Calculated properties

With AMSET (r²SCAN's bands fitted to HSE06's, with spin-orbit coupling), we obtain for Ga4As3SCl (Pmn2_1) (temperature: 300, bands: hse06, carriers: electrons, doping: 19) a Seebeck coefficient with 10¹⁹ electrons per cm³ at 300 K by AMSET of -112 μV/K.
With PBEsol, from the optical spectrum, we obtain for Ca2HgAl2 (I4/mmm) (wavelength: 532, thickness: 10) a plasma energy of the free electrons of 6.30 eV.
With an optimally tuned hybrid (PBE-based), we obtain for InI (Cmcm) a tuned share of exact exchange at short range of 34.3 % and a spread of the Wannier function that it's tuned on of 2.82 Å².
With r²SCAN, of the electrons alone, at long wavelengths, we obtain for HgAs2O6 (P-31m) a refractive index of 2.091 and a birefringence of 0.058.
With r²SCAN, we obtain for SnNbTa (Pnma) a net magnetic moment of 0.0 μB per atom.
Calculations on Cs2PbB2O5 (C2) with r²SCAN, of the electrons alone, at long wavelengths yield a refractive index of 1.709 and a birefringence of 0.087.
Calculations on GaMoTi2 (Fm-3m) with r²SCAN yield a computed band gap of 0.0 eV.
Calculations on Ni2YbSi2 (I4/mmm) with r²SCAN yield a density of 7.85 g/cm³, an energy above competing phases of -48 meV/atom, a cohesive energy of 4.91 eV/atom and a states at Fermi level of 1.10 per eV per atom.
With GGA-PBEsol, we obtain for Ag2BaGe2 (I4/mmm) a resistivity at 300 K of 15 μΩ cm.
With r²SCAN+rVV10, we obtain for half-Heusler TiRuSb (F-43m) a net magnetic moment of 0.3 μB per atom.
With r²SCAN, we obtain for Zr4Li6S11 (C2/m) a density of 3.20 g/cm³ and a cohesive energy of 4.78 eV/atom.
Calculations on SnMgK2I6 (P312) with r²SCAN, of the electrons alone, at long wavelengths yield a refractive index of 1.975 and a birefringence of 0.178.